Computed values

surface reaction Ru(acac)2(CO)2* -> Ru(acac)(CO)2* + acac* on the (0001) surface of Ru precovered with 3.8 NH per nm², 1.59 nm² cell, acac: acetylacetonate / harmonic transition-state theory on optB88-vdW//rev-vdW-DF2 (remark: the same calculation in rev-vdW-DF2 missed its lab check on clean surfaces' barriers; DFT didn't follow the whole path; may be too fast, as any rise to the separated fragments isn't counted) / log10 of the forward rate constant in s⁻¹ (200 °C): 5.7 / log10 of the forward rate constant in s⁻¹ (300 °C): 7.1 / log10 of the forward rate constant in s⁻¹ (400 °C): 8.0
A-La2O3, iron on the lanthanum site (Fe_{La}), charge +2, spin 7/2, about Cs symmetry, nucleus: O with 1 Fe at 1.91 Å and 3 La at 2.36 to 2.43 Å, 1.91 Å from the atom with the most spin / HSE06 / principal ¹⁷O hyperfine value (smallest in size): -6.58 MHz / principal ¹⁷O hyperfine value (middle in size): -6.95 MHz / principal ¹⁷O hyperfine value (largest in size): -12.5 MHz / core-polarization part of the isotropic ¹⁷O hyperfine coupling: 3.78 MHz
Mg_Co at the Si-terminated CoSi2(111)/β-Si3N4(0001) coincidence interface, A = 0.49 nm² per solute, coincidence lattice of 4:1 surface meshes, azimuthal rotation 0°, Si3N4 strained by -1.2% and -1.2% / r2SCAN (remark: this method missed its lab check; an idealized interface, with no sites tried inside the Si3N4; depends on the coverage, as the cell is narrow; the fracture surfaces are metastable; includes a transfer of charge that parted faces wouldn't have) / Rice-Wang change in the work of separation per solute atom (negative if embrittling) (solute on the Si3N4 fracture surface): -1.17 eV / change in the work of separation per area (solute on the Si3N4 fracture surface): -0.38 J/m²
surface reaction CH2CCH(CH2)O_ads → CH2CH(O)CCH_ads + H_ads on single-crystal Ir(100) / r2SCAN+rVV10//rev-vdW-DF2 (remark: not checked against measurements) / reaction energy (each species adsorbed separately): -0.52 eV